DFT results

With r2SCAN+rVV10, we obtain for a near-interfacial O_i defect in the a-Al2O3/single-layer MoS2 heterostructure (0.4 Å into the monolayer MoS2 from interface 1, bonded to 1 S at charge 0, bonded to 2 Al + 1 H at charge -2) (remark: one site in one model; shallow levels aren't counted; includes a wider rearrangement of the stack; the defect moves or rebonds away from this site) a stable charge state across the band gap of monolayer MoS2 of 0.00 e. With HISS, we obtain for the S_O defect near the amorphous SiO2/1L MoS2 interface (z = 3.2 Å into a-SiO2 (z = 0 at interface 2), bonding neighbors: 2 Si) (remark: one site in one model; shallow levels aren't counted) a stable charge state across the band gap of monolayer MoS2 of 0.00 e.